Simulation summary

Sc₂S (space group Pnma, no. 62) by r2SCAN => shear modulus G 57 GPa, Young's modulus 140 GPa
Ta₄Ni₃ (space group P6/mmm, no. 191) by r2SCAN => shear modulus G 128 GPa, Young's modulus 324 GPa
C14 ScFe₂ by r2SCAN => shear modulus G 55 GPa, Young's modulus 142 GPa
Hg2ZnSe2S (space group Cmc21) by r²SCAN+rVV10 => shear modulus G 18 GPa, Young's modulus 48 GPa
hexagonal Al₄SiC₄ by r²SCAN+rVV10 => shear modulus G 136 GPa, Young's modulus 326 GPa
NbOF₃ (space group P2₁2₁2₁, no. 19) by r²SCAN+D4 => shear modulus G 30 GPa, Young's modulus 71 GPa
Zr₃W₃N (space group Fd3̄m, no. 227) by r2SCAN => shear modulus G 89 GPa, Young's modulus 234 GPa
Al5Si (space group P4/mmm) by r2SCAN => shear modulus G 36 GPa, Young's modulus 95 GPa
elpasolite-type Rb₂NaAlF₆ by r2SCAN => shear modulus G 30 GPa, Young's modulus 75 GPa
AgCu₂(O₂)(SO₄)₂ (space group P1̄, no. 2) by r²SCAN+U => shear modulus G 22 GPa, Young's modulus 54 GPa
Mg₂Cd₃Se₅ (space group Cmc2₁, no. 36) by r2SCAN => shear modulus G 16 GPa, Young's modulus 43 GPa
Cu₂CoSiO₅ (space group C2/m, no. 12) by r²SCAN+U => shear modulus G 47 GPa, Young's modulus 125 GPa
Nb₃SBr₆Cl (space group Cm, no. 8) by r²SCAN+rVV10 => shear modulus G 19 GPa, Young's modulus 49 GPa
Mg₃Ga₃Al (space group Imm2, no. 44) by r2SCAN => shear modulus G 13 GPa, Young's modulus 35 GPa
Nd₂Fe₁₅Co₂ (space group R3̄m, no. 166) by r2SCAN => shear modulus G 58 GPa, Young's modulus 152 GPa
Gd2Ni2O5 (space group Cc) by r²SCAN+U => shear modulus G 47 GPa, Young's modulus 126 GPa
Rh4GaGe3 (space group R3) by r²SCAN+rVV10 => shear modulus G 64 GPa, Young's modulus 170 GPa
Zr10Sn3Sb3 (space group P-62m) by r2SCAN => shear modulus G 32 GPa, Young's modulus 87 GPa
V3PN (space group Cmcm) by r2SCAN => shear modulus G 120 GPa, Young's modulus 311 GPa
CaCuP (space group P6₃/mmc, no. 194) by r2SCAN => shear modulus G 57 GPa, Young's modulus 138 GPa
CsYZnTe₃ (space group Cmcm, no. 63) by r2SCAN => shear modulus G 12 GPa, Young's modulus 31 GPa
BaCu₂As₂ (space group I4/mmm, no. 139) by r2SCAN => shear modulus G 29 GPa, Young's modulus 76 GPa
Ti₂Be₂Ga (space group Cmmm, no. 65) by r2SCAN => shear modulus G 94 GPa, Young's modulus 228 GPa
Ca₂CuSi (space group R3m, no. 160) by r2SCAN => shear modulus G 16 GPa, Young's modulus 42 GPa
Hf₂AlSi (space group Amm2, no. 38) by r2SCAN => shear modulus G 79 GPa, Young's modulus 200 GPa
Mn(SeO₃)₂ (space group P2₁/c, no. 14) by r2SCAN => shear modulus G 29 GPa, Young's modulus 70 GPa
Ti₃MoC₃ (space group Cmcm, no. 63) by r2SCAN => shear modulus G 158 GPa, Young's modulus 391 GPa
Ce₃Ga (space group Pm3̄m, no. 221) by r2SCAN => shear modulus G 32 GPa, Young's modulus 76 GPa
Cd₆MnO₈ (space group Fm3̄m, no. 225) by r2SCAN => shear modulus G 51 GPa, Young's modulus 136 GPa
AlHf₄N₃ (space group P6₃/mmc, no. 194) by PBEsol => shear modulus G 132 GPa, Young's modulus 327 GPa
Na₂Pt(OH)₆ (space group P3̄, no. 147) by r²SCAN+rVV10 => shear modulus G 23 GPa, Young's modulus 58 GPa
Pt₆B (space group C2/c, no. 15) by r2SCAN => shear modulus G 17 GPa, Young's modulus 49 GPa